| Formula | System | Method | Remark | non-dissociative adsorption energy (negative if bound) [eV] |
|---|---|---|---|---|
| SiOCH model surface of methylated a-SiO2 (2.8 Si-CH3/nm², 1.4 OH/nm²) | bis(cyclopentadienyl)ruthenium adsorbed on a full inhibitor layer of bis(dimethylamino)dimethylsilane (bound by SiMe2(NMe2)2 + H* → SiC4H12N* + C2H7N; 0.7 per nm²), 1.45 nm² cell | rev-vdW-DF2//r2SCAN+rVV10 | not checked against measurements; one patch of a glass that a learned potential made; the slab may have a lower form | -0.57 |